| compound | symmetry | system | method | remark | result |
|---|---|---|---|---|---|
| splitting of SiClCH₃* into CH₃* and SiCl* on the (010) face of NiSi terminated by nickel and silicon (b the shortest axis, c the longest) | - | - | r2SCAN+rVV10//rev-vdW-DF2 | the same calculation in rev-vdW-DF2 missed its lab check | activation energy from the adsorbed reactant 0.76 eV |
| wurtzite GaN with Be on 4.17% of the cation sites and Hf on 4.17% of the cation sites | - | stress-free, one quasi-random Ga44Be2Hf2N48 cell | DFT (LDA) | the same calculation in r2SCAN+rVV10 missed its lab check | εxx^∞ (x ⊥ c) 5.74; high-frequency dielectric constant parallel to the c axis 5.93 |
| amorphous In-Ga-Zn oxide (In:Ga:Zn = 1:4:1) | - | Ga atom (bonded to 6 O; 3.79 Å from the defect) at an O vacancy (charge +2; the missing O was bonded to 3 In and 1 Ga; nearest metals In at 2.4 Å, In at 2.5 Å, In at 2.5 Å, Ga at 2.5 Å and Ga at 3.2 Å) | DFT-r2SCAN | not checked against measurements; a learned potential made the glass; includes a lasting rearrangement of the glass; without the cell's charged background, about 0.2 eV higher per unit of positive charge; with the core hole its sign may differ | Ga 1s binding energy shift in the initial-state approximation, relative to the Ga mean in the pristine film 0.04 eV; initial-state Ga 1s core-level shift (CLS) from the same atom's binding energy in the pristine structure 0.17 eV |
| amorphous In-Ga-Zn oxide (In:Ga:Zn = 3:1:2) | - | O atom (bonded to 1 In, 1 Ga and 1 Zn; 3.45 Å from the defect) at an O vacancy holding one H (charge -1; as H on metal; the missing O was bonded to 1 In and 2 Zn; nearest metals Zn at 1.8 Å, Zn at 2.0 Å, In at 2.1 Å, In at 3.3 Å and Ga at 3.4 Å) | LAK on r2SCAN geometries | such values missed their lab check; a learned potential made the glass; it may ionize in a larger cell; metals trap two of the electrons, and in HSE06 such forms are almost never as stable as charge +1 | ¹⁷O NMR quadrupolar coupling parameter C_Q 4.06 MHz |
| atomic O adsorbed on Ru(0001) precovered with 1.3 hfac per nm² | - | 1.59 nm² cell, hfac: hexafluoroacetylacetonate | RPBE//rev-vdW-DF2 | the same calculation in rev-vdW-DF2 missed its lab check on clean surfaces | ΔEf [H₂O(g)/H₂(g) reference] -0.25 eV |
| GaP | F-43m | primary knock-on gallium atom, single 27.1 eV recoil along [-1 0.15 0.55] in a 144-atom cell at 0 K, 4-fold P coordination, launched 46° from the vector to a bonded neighbour, initial line of flight passing 1.1 Å from the P atom 4.4 Å ahead | r2SCAN molecular dynamics | - | PE at 654.74 fs, referenced to the perfect lattice 13.42 eV; PE at 978.23 fs, referenced to the perfect lattice 11.36 eV |
| otherwise clean AlAs(110) | - | reaction AsH2C(CH3)3(g) + CH3* → AsHC(CH3)3* + CH4(g) (exchange with a surface group; the molecule's H atom bonds to the surface group's C atom, and the rest of the molecule stays on the surface) at a surface Al atom, a neighbouring As bears H, 1.36 nm² cell | HSE06-D3(BJ)//r2SCAN+rVV10 | not checked against measurements | Ea (relative to the adsorbed state) 1.17 eV; TS energy vs. separated reactants -0.39 eV; reverse activation barrier measured from the adsorbed final state 0.84 eV |
| otherwise H-covered Si(110) | - | loss peak (mostly the Si-H stretch of SiH bonded to three Si; the higher in wavenumber of 2 such) in the infrared difference spectrum (after less before, reacting groups only, field normal to the surface, 20 cm-1 line width) of the step SiCl4(g) → SiCl3* + Cl* (at two bonded surface atoms (bare Si and bare Si)), 1.3 nm² cell | r2SCAN+rVV10 | not checked against measurements; the product may have lower forms | magnitude of the negative IR difference peak per cell, as the intensity of one line of equal height 20 km/mol |